Computed values

Formula & Space group & Theory & Calculated E_g [eV] & lab value \\
\hline
wurtzite BP & - & PBE+D3 & 1.02 & BP (zinc blende, F-43m): band gap 2.0 eV \\
wurtzite AlAs & P6₃mc, no. 186 & GW (G0W0 from PBE) & 2.39 & AlAs (zincblende, F-43m): band gap 2.13 eV (300 K, indirect) \\